Computed values

At the r2SCAN level, the neutral point defect V_Li in LiTiIrSi (lithium titanium iridium silicide) [F-43m, #216] (supercell size: 64 atoms, reference: pure elements) shows an E_form of 1.03 eV. According to PET-OMAD-S (machine-learned potential), the neutral point defect Hg_i in CdHg3Zn2Te6 (cadmium mercury zinc telluride) [Pm, #6] (supercell size: 24 atoms, reference: pure elements) has an E_form of 1.36 eV. At the r2SCAN level, the neutral point defect Te_Se (site 2 of 3) in In2Ga2Se3Te [Cm, #8] (supercell size: 48 atoms, reference: pure elements) (remark: doubtful: it includes the strain energy of another functional's geometry) shows an E_form of 0.68 eV. At the TM level, the neutral point defect V_Pt in PtSbS [P213, #198] (supercell size: 24 atoms, reference: pure elements) (remark: doubtful: it includes the strain energy of another functional's geometry) shows an E_form of 0.68 eV. At the PBEsol level, the neutral point defect Si_C (next to 2 C) in carborundum [Amm2, #38] (48-atom host supercell, C-rich regime) shows an E_form of -0.64 eV. At the PET-OMat-S (machine-learned potential) level, the neutral point defect V_Pt (site 2 of 3) in intermetallic Pt3PdNi7 [P1, #1] (supercell size: 33 atoms, reference: pure elements) shows an E_form of 1.68 eV. At the r2SCAN level, the neutral point defect H_i in intermetallic MgHfRhGa [F-43m, #216] (supercell size: 32 atoms, reference: pure elements) shows an E_form of -0.02 eV. According to PBEsol+D3(BJ), the neutral point defect H_i in GaAl5P3As3 [Pm, #6] (supercell size: 24 atoms, reference: pure elements) (remark: doubtful: it includes the strain energy of another functional's geometry) has an E_form of 1.52 eV. According to SevenNet-0 (machine-learned potential), a neutral Ti-on-Ir antisite (site 3 of 3) in La2TiIr4P3 [P-4m2] (30-atom cell, from the pure elements) has an E_form of 1.49 eV. According to PBEsol, the neutral point defect Fe_Nb in intermetallic NbFeIr2 [P4/mmm, #123] (supercell size: 32 atoms, reference: pure elements) has an E_form of 1.99 eV. At the PBEsol level, the neutral point defect V_Nb in intermetallic LaNb2Al4 [I4/mmm, #139] (supercell size: 28 atoms, reference: pure elements) shows an E_form of 2.46 eV. According to HSE06+D3(BJ), a neutral W vacancy (site 1 of 2) in TaW2MoSe8 [Cm] (24-atom cell, from the pure elements) (remark: doubtful: it includes the strain energy of another functional's geometry) has an E_form of 5.37 eV.